a bilayer of GaSe-type GaInS2 (S-In-Ga-S from the bottom) on SnSe2 in AbC CbbC stacking, sites lettered from the bottom, anions in capitals, strained to a common lattice
functional: rev-vdW-DF2
remark: not checked against measurements
electrostatic potential step (vacuum above minus below): 287.0 mV